Computed values

According to MS-PBEl, Hf2GaC (space group No. 166) has a density of states within about 0.2 eV of the Fermi level of 0.259 states/eV per atom and a mean Fermi velocity of 6.386 10⁵ m/s. At the v2-sregTM level, Hf2Mo (space group No. 63) (+2% axial strain in the [010] direction) shows a density of states within about 0.2 eV of the Fermi level of 1.170 states/eV per atom. According to r2SCAN, Zr2Al (space group No. 140) (+4.5% [100] uniaxial strain, lateral dimensions fixed) has a density of states within about 0.2 eV of the Fermi level of 1.132 states/eV per atom, an energy relative to the unstrained cell of 18.39 meV/atom and a uniaxial stress, positive in tension of 6.136 GPa. At the r2SCAN level, YCu5Sb (space group No. 123) (remark: doubtful: it relaxed to a cell whose proportions differ from the given one's by over 8%) shows a density of states within about 0.2 eV of the Fermi level of 0.492 states/eV per atom. At the r²SCAN+SOC level, PtPdSi4 (space group P4/mmm) (at 5 GPa) shows a density of states within about 0.2 eV of the Fermi level of 0.261 states/eV per atom. According to TPSS, TiNbGa2As2 (space group No. 99) (constrained to the TiNbSi2As2 lattice) has a density of states within about 0.2 eV of the Fermi level of 0.450 states/eV per atom. According to LDA, RhTeS2 (space group No. 12) (biaxially strained by +2.4% in the (001) plane) has a density of states within about 0.2 eV of the Fermi level of 0.336 states/eV per atom and a mean Fermi velocity of 5.523 10⁵ m/s. According to PBEsol, Ag2Au (space group No. 139) (biaxially strained by +3% in the (001) plane) has a density of states within about 0.2 eV of the Fermi level of 0.268 states/eV per atom, a mean Fermi velocity of 12.04 10⁵ m/s and a mean in-plane stress, positive in tension of 1.780 GPa. At the r2SCAN level, NbNiPt2 (space group No. 59) shows a density of states within about 0.2 eV of the Fermi level of 0.505 states/eV per atom. At the HSE12 level, Ta2Co2Ir3Rh (space group No. 69) shows a density of states within about 0.2 eV of the Fermi level of 0.226 states/eV per atom. According to r2SCAN, V2PdAgS4 (space group P-3m1) has a density of states within about 0.2 eV of the Fermi level of 0.402 states/eV per atom. At the r2SCAN level, HfTiSi2 (space group No. 38) shows a density of states within about 0.2 eV of the Fermi level of 0.292 states/eV per atom, a mean Fermi velocity of 3.983 10⁵ m/s, a Drude plasma energy (mean over directions) of 3.270 eV and a resistivity times mean free path, ρλ (mean over directions) of 23.84 10⁻¹⁶ Ω m². At the HSE06 level, Ba4MgZn (space group P4/mmm) shows a density of states within about 0.2 eV of the Fermi level of 0.944 states/eV per atom, a shear modulus (Hill average) of 9.45 GPa, a Young's modulus (Hill average) of 22.80 GPa, an elastic constant C11 of 28.96 GPa, an elastic constant C12 of 4.44 GPa and an elastic constant C13 of 7.30 GPa. At the PBEsol level, KRhS2 (space group No. 166) (constrained to the AgRhS2 lattice) shows a density of states within about 0.2 eV of the Fermi level of 0.137 states/eV per atom. At the r²SCAN+rVV10 level, MgYCu4 (space group F-43m) shows a density of states within about 0.2 eV of the Fermi level of 0.418 states/eV per atom. At the PBEsol level, W3Zn (space group Pm-3n) (on the lattice of Nb3Zn) shows a density of states within about 0.2 eV of the Fermi level of 0.441 states/eV per atom.